With GGA-PBEsol, we obtain for BaSc2Si2O8 [P-3] a volume per atom of 16.4 Å³/atom.
Calculations on orthorhombic Hf4CN2 [#67] (at 5 GPa) with r2SCAN meta-GGA yield a volume per atom of 13.2 Å³/atom.
Calculations on tetragonal PtNi3Ge4 [#123] (at 5 GPa) with PET-OMat-S (machine-learned potential) yield a volume per atom of 13.4 Å³/atom.
Calculations on triclinic RbAgIn2Br8 [#2] with SevenNet-0 (machine-learned potential) yield a volume per atom of 34.3 Å³/atom.